DFT results

Within DFT (r2SCAN), a gallium atom occupying a manganese lattice site (Ga_Mn) in a sheet of CaMnCl4 (site fraction 1/6) is found to have a unit-cell edge length a of 3.893 Å, a lattice parameter b of 6.747 Å, a thickness between the outermost atoms of 2.877 Å, a mean distance between the dopant and its 6 nearest neighbours of 2.628 Å and a ΔA<sub>atom</sub>/A<sub>atom</sub> of 0.443 %.